Sb/diamond(001) metal-semiconductor junction
functional: r²SCAN with HSE06 band edges
remark: this method failed its lab check
electron injection barrier: 4.34 eV
hole injection barrier: 0.96 eV

Nb4N5(100) (I4/m)/SrZnO2(101) (Pnma) contact
functional: r²SCAN+rVV10 with HSE06 band edges
remark: this method failed a lab check: a barrier's change between two metals on one substrate
electron injection barrier: 0.59 eV
hole injection barrier: 3.27 eV

Bi/H-terminated diamond(110) metal-semiconductor junction
functional: r²SCAN with HSE06 band edges
remark: this method failed its lab check
electron injection barrier: 4.83 eV
hole injection barrier: 0.47 eV

I41/amd Mo2N(001) on Fd-3m ZnCr2O4(100)
functional: r²SCAN+rVV10 with HSE06 band edges
remark: this method failed a lab check: a barrier's change between two metals on one substrate
electron injection barrier: 2.04 eV
hole injection barrier: 2.22 eV

R-3m PdCoO2(0001) on P63/mmc WSe2(0001)
functional: r²SCAN+rVV10 with HSE06 band edges
remark: this method failed a lab check: a barrier's change between two metals on one substrate
electron injection barrier: 0.52 eV
hole injection barrier: 0.90 eV

Sr on β-Ga2O3(100)
functional: r²SCAN with HSE06 band edges
remark: this method failed its lab check
electron injection barrier: 0.09 eV
hole injection barrier: 4.10 eV

LaCd(110) (Pm-3m)/InGaO3(11-20) (P6_3/mmc) contact
functional: r²SCAN+rVV10 with HSE06 band edges
remark: this method failed a lab check: a barrier's change between two metals on one substrate
electron injection barrier: -0.27 eV
hole injection barrier: 3.57 eV

ThP(100) (Fm-3m)/Li3As(10-11) (P6_3/mmc) contact
functional: r²SCAN+rVV10 with HSE06 band edges
remark: this method failed a lab check: a barrier's change between two metals on one substrate
electron injection barrier: -0.15 eV
hole injection barrier: 1.23 eV

TaS2/monolayer ZrS2
functional: r²SCAN+rVV10 with HSE06 band edges
remark: this method failed a lab check: a barrier's change between two contacts, against spectra
electron injection barrier: 1.016 eV
hole injection barrier: 0.97 eV

NiB/Ga2AsSb(001) metal-semiconductor junction
functional: r²SCAN with HSE06 band edges
remark: this method failed its lab check
electron injection barrier: 0.16 eV
hole injection barrier: 0.26 eV

NbPt2/GaN(000-1) metal-semiconductor junction
functional: r²SCAN with HSE06 band edges
remark: this method failed its lab check
electron injection barrier: 1.01 eV
hole injection barrier: 2.14 eV

Pt2Si(001)/Si(001) interface
functional: r2SCAN
remark: an idealized interface; this method failed its lab check
electron barrier height: 0.17 eV
hole barrier height: 0.61 eV